1. ScAl in Pm-3m, Ga migration by the vacancy mechanism, on Al's site, paired with a vacancy of Al: optB86b-vdW on r2SCAN geometries (remark: the same calculation in r2SCAN missed its lab check; the whole cell distorts, so it may depend on the cell's size; an upper bound) E_a for diffusion at constant c_v 2.41 eV
2. the intermediate in the aqueous oxidation of the Si-Ge bond of Si(OH)F2-GeH3 (a cluster model of SiGe) by peracetic acid, 3 further explicit waters, etchant at 1 mol/L, multistep oxidation; at this point: adduct: ωB97M-V/SMD//B3LYP-D4 Wiberg bond index of the Si–Ge bond to the leaving group 0.83, charge of the central Si in Knizia's intrinsic atomic orbital scheme 1.65 e, IAO charge on the leaving Ge 0.12 e